First-principles data

According to r²SCAN+rVV10, an adsorbed manganese cluster of 2 atoms on clean TiC(100) (most stable horizontal arrangement) has a minimum Mn-Mn interatomic distance in the cluster of 2.62 Å, a d_min(C_surf) of 1.97 Å, a q_B(cluster) of 0.74 e, a total Hirshfeld spin moment of the cluster of 9.0 μ_B and an adhesion energy of the cluster to the support, without cluster relaxation energy (positive = attractive) of 4.35 eV.
According to PBE0-D3(BJ)/SMD//B3LYP-D4, the aqueous cleavage of the W-O bond of WO2(OH)-OWO2OH (a cluster model of WO3) by water (3 further explicit waters, in pure water, hydrolysis) (remark: this method missed its lab check; the change with temperature is unreliable; the metal has fewer neighbors than in many solids, so may react far more easily than its film; the metal may hold too few waters; ωB97M-V's barriers on metals are below measured ones; forms with a further bridge, which can be much lower, were left out) has a lg(k/s⁻¹) per bond from Eyring theory in pure H2O at 80 °C of 8.8 and a lg(k/s⁻¹) per bond from Eyring theory in pure H2O at 160 °C of 9.3.
According to r²SCAN+rVV10//rev-vdW-DF2, the elementary step cyclo[CCCH2CHCHCHCHCH]* → cyclo[CCCH2CHCCHCHCH]* + H* on the Rh(100) surface (remark: not checked against measurements) has a surface reaction energy ΔE, each adsorbate in its own cell of -0.04 eV.
According to r²SCAN+rVV10 + harmonic transition-state theory on rescaled r²SCAN geometries and vibrations, interstitial S diffusion in titanium monosilicide (Pnma) (along [001], the slowest diffusion direction) (remark: not checked against measurements; most of the impurity would be trapped at vacancies, so a measured diffusivity would be lower) has a base-10 logarithm of the diffusivity D (m²/s) at 100 °C of -36.8, a base-10 logarithm of the diffusivity D (m²/s) at 400 °C of -23.1, a base-10 logarithm of the diffusivity D (m²/s) at 800 °C of -16.8, an apparent activation energy of the diffusion coefficient at 400 °C of 2.28 eV and a log10 of the diffusion pre-exponential factor D_0 (m²/s) at 400 °C of -6.1.
According to r²SCAN on HSE06 geometries, a N–S defect pair (N(i)–S(Si)) in diamond cubic elemental silicon (Fd-3m) (charge 0, spin 1/2, about Cs symmetry, nucleus: S with 3 Si at 2.30 to 2.34 Å, part of the defect, 2.34 Å from the atom with the most spin) (remark: the cell is far too small for this state; the isotropic part lacks core polarization) has a ³³S hfcc a_iso of 142 MHz and an anisotropic ³³S hyperfine parameter b (A∥ = a + 2b) of 3.02 MHz.
At the DD-PBE0 on HSE06 geometries level, the N–vacancy pair (v(Ge)–N(Ge)) in diamond-cubic germanium (Fd-3m) (S = 1/2 center of roughly Cs symmetry in charge state 0, lattice constants from experiment) (remark: probably depends on the cell's size; sensitive to the k-mesh) shows an integrated spin density summed over all Ge sites of 1.00 electrons and an integrated spin density summed over all N sites of 0.00 electrons.
At the DLPNO-CCSD(T)/CBS//B3LYP-D4 plus ωB97M-V/SMD solvation with no outer waters level, the reaction [WO4]²⁻ + C6H5NO2 ⇌ [WO3(C6H4NO2)(OH)]²⁻ in aqueous solution (ligand, in any protonation state: picolinate) (remark: not checked against measurements, and ωB97M-V/SMD's mean absolute error on binding constants is 9.3 log units) shows a log K_eq at 25 °C of 2.0.
According to HSE06 (relaxed in HSE06), H_i in a-In-Hf-O (In:Hf = 5:1) (S1 (155-atom structural model)) (remark: a learned potential made the glass; not checked against measurements; the RPA puts such levels lower in energy) has a position of the (+1/-1) defect level below the bottom of the conduction band (energetically most favourable site for each charge, hydride centres only at -1) of -1.03 eV and a (+1/-1) charge transition level below the conduction band minimum, between the most stable site of each charge state of -0.59 eV.
At the r²SCAN+rVV10 level, a Hf atom (bonded to 4 O, and to O of the surface) of intact adsorbed Hf(OMe)4 on amorphous SiO2 with 4.1 F atoms/nm² (adsorbed at an areal density of 0.69/nm²) (remark: one small patch, and a learned potential made the glass; the surface is metastable, as it has a lower form; at best metastable, as a reacted form is lower) shows a minimum Hf–O bond length of 1.89 Å, a longest Hf-O bond distance of 2.21 Å, a Hf(adsorbate)-O(surface) bond distance of 2.17 Å and a Δz above the uppermost heavy atom of the adsorbate-free surface of 1.5 Å.
According to r²SCAN on HSE06 geometries, F on O's site next to La on Zr's site in ZrSiO4 (I41/amd) (charge -1, spin 1/2, about Cs symmetry, nucleus: Zr with 7 O at 2.14 to 2.35 Å and 1 F at 2.38 Å, with the most spin) (remark: hardly checked against measurements for such a metal; this charge is never the stable one; the orbital term is left out, and may be large; the isotropic part lacks core polarization; in a test radical the isotropic part was over 25% off the all-electron value) has an anisotropic component (A∥ − A_iso)/2 of the ⁹¹Zr hyperfine tensor of 23.0 MHz.
At the PBEsol ΔSCF on r²SCAN+rVV10 geometries level, a surface Ir atom (bonded to 9 Ir, and to Cl of the adsorbate; 0.1 Å above the adsorbate-free surface's top heavy atom; one of 2 alike) beside intact adsorbed WCl5 on bare Ir(111) (coverage 0.98 per nm²) (remark: its lab check passed, but had no case like this) shows a binding energy of the Ir 4f7/2 photoemission line (zero at the Fermi level, calibrated using one measured line) of 60.61 eV and an Ir 4f7/2 core-level shift with respect to the substrate line of -0.20 eV.
According to HSE06 ΔSCF on r²SCAN+rVV10 geometries, an Al atom (in C6H19AlN3; bonded to 3 N, and to O of the surface) of reacted Al(NMe2)3 (turned into C6H19AlN3 (with H from the slab, on Hf and O)) on amorphous HfO2 with a surface OH density of 6.7 nm⁻² (adsorbed at an areal density of 0.84/nm²) (remark: its lab check passed, but had no case like this; one small patch, and a learned potential made the glass; its calibration, in a metal, may not carry over; other products may be lower) has an Al 2p3/2 binding energy (referenced to the vacuum level of the adsorbate-free surface, calibrated to one measured line) of 78.73 eV.
At the RPBE on r²SCAN geometries level, Pt diffusing by the vacancy mechanism in Al3 Ru2 (I4/mmm) (starting from an Pt_Al–V_Al pair, whose minimum-energy arrangement puts Pt on the Ru sublattice) (remark: not checked against measurements; an upper bound; activation energies built on it missed their lab check) shows a migration energy in the (001) plane of 1.35 eV, an upper limit on the migration energy for diffusion in all three dimensions of 2.73 eV and a highest saddle-point energy for solute jumps, relative to the most stable solute–vacancy pair of 0.51 eV.
At the DFT (PBEsol) level, H diffusion along the coincidence interface of Rh(111) with TiN(001) (16:11 coincidence cell, rotation angle 4.3°, TiN strained by 2.4% and -0.8%) (remark: the same calculation in r2SCAN missed its lab check; an idealized interface) shows a substitutional hydrogen energy relative to the most stable hydrogen state there of 0.79 eV and a relative stability of the H interstitial (energy above the lowest-energy H state there) of 0.00 eV.
At the DFT (PBEsol) level, Pbca ZrO2 doped with 3.12% Mg on the cation sublattice, with 1.56% charge-compensating plus 1.56% uncompensated vacancies on the O sublattice (fully relaxed Zr31MgO62 supercell, one special quasi-random structure) (remark: not checked against measurements) shows a shortest axis of the pseudocubic unit cell of 5.019 Å, a median of the three pseudocubic lattice parameters of 5.074 Å and a long-axis lattice parameter of the pseudocubic cell of 5.235 Å.
According to r²SCAN on HSE06 geometries, a substitutional Se atom in carbon (Fd-3m) (charge -1, spin 1/2, about Cs symmetry, nucleus: C with 4 C at 1.53 to 1.57 Å, 3.07 Å from the atom with the most spin, mean of 2 alike) (remark: this charge is never the stable one; probably depends on the cell's size; in a test radical the isotropic part was over 25% off the all-electron value) has an A_iso(¹³C) of 31.0 MHz and an anisotropic ¹³C HFC A_aniso (A∥ = A_iso + 2A_aniso) of 0.90 MHz.
According to r²SCAN on HSE06 geometries, Ga-site Co in indium gallium zinc oxide (P2/m) (Ga and Zn ordered in rows, charge -1, spin 3/2, about Cs symmetry, nucleus: O with 1 Ga at 1.85 Å, 2 Zn at 1.96 Å and 1 Co at 2.26 Å, 2.26 Å from the atom with the most spin) has a ¹⁷O nuclear quadrupole coupling e²Qq/h of 3.39 MHz and a spin-up minus spin-down electron count in the atom's Voronoi cell of 0.036 electrons.
At the r²SCAN on r²SCAN+rVV10 geometries level, a free-standing wurtzite (P6_3mc) AlN(0001) slab with 7 cation layers (2×2 periodicity with 3 × (OH⁻ on the positive-polarization face + H⁺ on the negative-polarization face), La_Al doping of 1 per 33 Å² cell in the outermost cation layer at the positive-polarization face) (remark: the same calculation in r2SCAN+rVV10 missed its lab check; includes a lasting rearrangement of the host) shows a segregation energy relative to the film center (negative if favorable) of -5.646 eV per La.
According to HSE06 ΔSCF on r²SCAN+rVV10 geometries, a Ti atom (in C7H11NTi; bonded to N and 5 C, and to 2 O of the surface) of the adsorbed product of the step O-H* + O-Ti(C5H5)(NMe2)2* → (O)2Ti(C5H5)(NMe2)* + HNMe2 (earlier: TiCp(NMe2)3 binds at O-H and loses NMe2 as HNMe2) on hydroxylated (001) surface of anatase TiO2 with 4.7 terminal OH groups per nm² (adsorbed at an areal density of 0.78/nm²) (remark: not checked against measurements; the real surface's full reconstruction is left out; the product may have lower forms; less sure for a transition metal in a compound) has a core-level Ti 2p3/2 binding-energy shift (relative to Ti bonded to 3 N and 5 C in gaseous TiCp(NMe2)3) of 1.22 eV.
At the r²SCAN+rVV10 level, RuO4 on an isolated monolayer of WS2 (intact molecule, surface coverage 0.72 nm^-2) shows a shortest nonbonded Ru···S distance between adsorbate Ru and surface S of 3.79 Å and a largest change in ruthenium-oxygen bond length on adsorption of 0.004 Å.
According to harmonic transition-state theory on RPBE//rev-vdW-DF2, the reaction Ru(C6H6)(chd)* → Ru(C6H6)* + chd* on Al-terminated RuAl(100) precovered with 1.2 chd per nm² (1.61 nm² cell, chd: 1,3-cyclohexadiene) (remark: no saddle, and the path may rise further; may be too fast, as any rise to the separated fragments isn't counted; the reactant is unbound in this method, so this means little) has a log10(k_f/s⁻¹) at 200 °C of -28.8, a log10(k_f/s⁻¹) at 300 °C of -21.7 and a log10(k_f/s⁻¹) at 400 °C of -16.6.
At the ωB97M-V/SMD//B3LYP-D4 level, the aqueous cleavage of the Si-O bond of Si(OSi(OH)3)F2-OSi(OH)3 (a cluster model of SiO2) by acid hydrolysis with H3O⁺ (3 further explicit waters, etchant at 1 mol/L, associative path) (remark: this method missed its lab check; probably too high, as the hydronium must stay beside the bond) shows a ΔG of the reactant complex vs. separated reactants (25 °C) of 27.1 kJ/mol, a Gibbs free energy change at 25 °C from the separated reactants to transition state 1 (Si-O bond-forming step) of 56.9 kJ/mol, a ΔG of the first intermediate (adduct) vs. separated reactants at 25 °C of 55.2 kJ/mol, a ΔG(separated reactants → TS2) at 25 °C (H transfer) of 77.9 kJ/mol, a ΔG of the second intermediate vs. separated reactants (adduct, 25 °C) of 74.3 kJ/mol and a ΔG(separated reactants → H-transfer TS3) at 25 °C of 77.3 kJ/mol.
At the HSE06-D3(BJ)//r²SCAN+rVV10 level, the reaction AlCH3(g) + H* → AlH(CH3)* (insertion in a surface bond) at a surface C atom at a step's edge on H-covered 4H-SiC(0001) with bilayer steps (2.62 nm² cell) (remark: not checked against measurements; a barrierless path may exist) shows a transition-state energy relative to the adsorbed state of 1.37 eV, a relative energy of the transition state (zero = separated reactants) of 0.89 eV, a reverse activation barrier E_a(rev) of 2.37 eV and an overall kinetic barrier (largest cumulative energy climb between any state and a later one) of 1.37 eV.
At the r²SCAN+rVV10 on rev-vdW-DF2 geometries level, an ordered monolayer of the phosphonic acid C11H26NO3P (R-PO(OH)2 → RPO3H* + H*, R = 11-aminoundecyl, H* on a surface anion) on bare rutile SnO2(110) (2.33 molecules per nm², 1 per cell) (remark: this kind of calculation missed its lab check; sensitive to the slab's thickness; such changes were mostly too negative; protons moved, so the layer isn't quite the equation's product; may be far off, as the layer closes the slab's gap) shows a work function shift ΔΦ on coating (vacuum-level step, excluding band bending) of -1.11 eV.